trigonal ordered Ge0.5Si0.5O2 (No. 152), holes | HSE06 + spin-orbit coupling (remark: The holes are so heavy that they may hop rather than move in bands, which the calculation assumes) | thermoelectric power (TEP) at 600 K with doping of 1e+18 per cubic centimetre 842 μV K⁻¹ | thermoelectric power (TEP) at 600 K with doping of 1e+19 per cubic centimetre 644 μV K⁻¹ | thermoelectric power (TEP) at 600 K with doping of 1e+20 per cubic centimetre 446 μV K⁻¹ | thermoelectric power (TEP) at 600 K with doping of 1e+21 per cubic centimetre 247 μV K⁻¹
NaErS2 (R-3m), holes | HSE06 hybrid DFT | thermoelectric power (TEP) at 600 K with doping of 1e+18 per cubic centimetre 693 μV K⁻¹ | thermoelectric power (TEP) at 600 K with doping of 1e+19 per cubic centimetre 495 μV K⁻¹ | thermoelectric power (TEP) at 600 K with doping of 1e+20 per cubic centimetre 303 μV K⁻¹ | thermoelectric power (TEP) at 600 K with doping of 1e+21 per cubic centimetre 138 μV K⁻¹
cubic Ag3PS4 (No. 218), electrons | r2SCAN + spin-orbit coupling | thermoelectric power (TEP) at 600 K with doping of 1e+18 per cubic centimetre -401 μV K⁻¹ | thermoelectric power (TEP) at 600 K with doping of 1e+19 per cubic centimetre -211 μV K⁻¹ | thermoelectric power (TEP) at 600 K with doping of 1e+20 per cubic centimetre -73 μV K⁻¹
cubic Ru2HfSi (No. 225), holes | r2SCAN + spin-orbit coupling (remark: The undoped crystal's own electrons and holes change the coefficient by 10 μV/K or more up to 10¹⁹ per cm³ at 600 K and up to 10¹⁹ at 900 K, and the second set's often at heavier doping and lower temperature too. Those values hang on the gap, and on giving electrons and holes the same relaxation time. HSE06 gives these bands a gap of 0.80 eV) | thermoelectric power (TEP) at 600 K with doping of 1e+18 per cubic centimetre 160 μV K⁻¹ | thermoelectric power (TEP) at 600 K with doping of 1e+19 per cubic centimetre 216 μV K⁻¹ | thermoelectric power (TEP) at 600 K with doping of 1e+20 per cubic centimetre 106 μV K⁻¹
triclinic ordered Sr0.5Ca0.5AlSiN3 (No. 1), electrons | HSE06 + spin-orbit coupling | thermoelectric power (TEP) at 600 K with doping of 1e+18 per cubic centimetre -680 μV K⁻¹ | thermoelectric power (TEP) at 600 K with doping of 1e+19 per cubic centimetre -482 μV K⁻¹ | thermoelectric power (TEP) at 600 K with doping of 1e+20 per cubic centimetre -286 μV K⁻¹ | thermoelectric power (TEP) at 600 K with doping of 1e+21 per cubic centimetre -118 μV K⁻¹
triclinic Rb4SnO4 (No. 2), electrons | r2SCAN + spin-orbit coupling | thermoelectric power (TEP) at 600 K with doping of 1e+18 per cubic centimetre -473 μV K⁻¹ | thermoelectric power (TEP) at 600 K with doping of 1e+19 per cubic centimetre -278 μV K⁻¹ | thermoelectric power (TEP) at 600 K with doping of 1e+20 per cubic centimetre -111 μV K⁻¹
monoclinic Cu2ZnSiTe3S (No. 8), holes | r2SCAN + spin-orbit coupling (remark: The undoped crystal's own electrons and holes change the coefficient by 10 μV/K or more up to 10¹⁸ per cm³ at 600 K and up to 10¹⁹ at 900 K, and the second set's often at heavier doping and lower temperature too. Those values, of which some even have their sign reversed, hang on the gap, and on giving electrons and holes the same relaxation time. r2SCAN usually makes a gap too narrow. HSE06 gives these bands a gap of 1.02 eV) | thermoelectric power (TEP) at 600 K with doping of 1e+18 per cubic centimetre 484 μV K⁻¹ | thermoelectric power (TEP) at 600 K with doping of 1e+19 per cubic centimetre 359 μV K⁻¹ | thermoelectric power (TEP) at 600 K with doping of 1e+20 per cubic centimetre 200 μV K⁻¹ | thermoelectric power (TEP) at 600 K with doping of 1e+21 per cubic centimetre 105 μV K⁻¹
monoclinic Na3In(PO4)2 (No. 12), holes | r2SCAN + spin-orbit coupling | thermoelectric power (TEP) at 600 K with doping of 1e+18 per cubic centimetre 709 μV K⁻¹ | thermoelectric power (TEP) at 600 K with doping of 1e+19 per cubic centimetre 511 μV K⁻¹ | thermoelectric power (TEP) at 600 K with doping of 1e+20 per cubic centimetre 316 μV K⁻¹ | thermoelectric power (TEP) at 600 K with doping of 1e+21 per cubic centimetre 140 μV K⁻¹
hexagonal CdTe (No. 181), electrons | r2SCAN + spin-orbit coupling (remark: The undoped crystal's own electrons and holes change the coefficient by 10 μV/K or more up to 10¹⁸ per cm³ at 900 K, and the second set's often at heavier doping and lower temperature too. Those values hang on the gap, and on giving electrons and holes the same relaxation time. r2SCAN usually makes a gap too narrow. HSE06 gives these bands a gap of 0.81 eV) | thermoelectric power (TEP) at 600 K with doping of 1e+18 per cubic centimetre -253 μV K⁻¹ | thermoelectric power (TEP) at 600 K with doping of 1e+19 per cubic centimetre -100 μV K⁻¹
monoclinic Ca4O3F2 (No. 12), holes | HSE06 + spin-orbit coupling | thermoelectric power (TEP) at 600 K with doping of 1e+18 per cubic centimetre 759 μV K⁻¹ | thermoelectric power (TEP) at 600 K with doping of 1e+19 per cubic centimetre 561 μV K⁻¹ | thermoelectric power (TEP) at 600 K with doping of 1e+20 per cubic centimetre 364 μV K⁻¹ | thermoelectric power (TEP) at 600 K with doping of 1e+21 per cubic centimetre 175 μV K⁻¹
rhombohedral AlGeTe (No. 166), electrons | HSE06 + spin-orbit coupling | thermoelectric power (TEP) at 600 K with doping of 1e+18 per cubic centimetre -488 μV K⁻¹ | thermoelectric power (TEP) at 600 K with doping of 1e+19 per cubic centimetre -310 μV K⁻¹ | thermoelectric power (TEP) at 600 K with doping of 1e+20 per cubic centimetre -175 μV K⁻¹ | thermoelectric power (TEP) at 600 K with doping of 1e+21 per cubic centimetre -71 μV K⁻¹
Fe3Al2Si4 (Cmcm), holes | r2SCAN + spin-orbit coupling (remark: The undoped crystal's own electrons and holes change the coefficient by 10 μV/K or more up to 10²¹ per cm³ at 300 K, up to 10²¹ at 600 K and up to 10²¹ at 900 K, and the second set's often at heavier doping and lower temperature too. Those values hang on the overlap, and on giving electrons and holes the same relaxation time) | thermoelectric power (TEP) at 600 K with doping of 1e+18 per cubic centimetre 2 μV K⁻¹ | thermoelectric power (TEP) at 600 K with doping of 1e+19 per cubic centimetre 2 μV K⁻¹ | thermoelectric power (TEP) at 600 K with doping of 1e+20 per cubic centimetre 2 μV K⁻¹ | thermoelectric power (TEP) at 600 K with doping of 1e+21 per cubic centimetre 1 μV K⁻¹
CdS (P63mc), holes | r2SCAN + spin-orbit coupling | thermoelectric power (TEP) at 600 K with doping of 1e+18 per cubic centimetre 678 μV K⁻¹ | thermoelectric power (TEP) at 600 K with doping of 1e+19 per cubic centimetre 480 μV K⁻¹ | thermoelectric power (TEP) at 600 K with doping of 1e+20 per cubic centimetre 287 μV K⁻¹ | thermoelectric power (TEP) at 600 K with doping of 1e+21 per cubic centimetre 123 μV K⁻¹
KMgCl3 (P4/mbm), holes | r2SCAN + spin-orbit coupling | thermoelectric power (TEP) at 600 K with doping of 1e+18 per cubic centimetre 754 μV K⁻¹ | thermoelectric power (TEP) at 600 K with doping of 1e+19 per cubic centimetre 556 μV K⁻¹ | thermoelectric power (TEP) at 600 K with doping of 1e+20 per cubic centimetre 359 μV K⁻¹ | thermoelectric power (TEP) at 600 K with doping of 1e+21 per cubic centimetre 169 μV K⁻¹
Ga2AlAsTe3 (Cm), holes | HSE06 + spin-orbit coupling | thermoelectric power (TEP) at 600 K with doping of 1e+18 per cubic centimetre 574 μV K⁻¹ | thermoelectric power (TEP) at 600 K with doping of 1e+19 per cubic centimetre 380 μV K⁻¹ | thermoelectric power (TEP) at 600 K with doping of 1e+20 per cubic centimetre 195 μV K⁻¹ | thermoelectric power (TEP) at 600 K with doping of 1e+21 per cubic centimetre 48 μV K⁻¹
triclinic CaSn2F6 (No. 2), holes | HSE06 + spin-orbit coupling | thermoelectric power (TEP) at 600 K with doping of 1e+18 per cubic centimetre 720 μV K⁻¹ | thermoelectric power (TEP) at 600 K with doping of 1e+19 per cubic centimetre 522 μV K⁻¹ | thermoelectric power (TEP) at 600 K with doping of 1e+20 per cubic centimetre 324 μV K⁻¹ | thermoelectric power (TEP) at 600 K with doping of 1e+21 per cubic centimetre 129 μV K⁻¹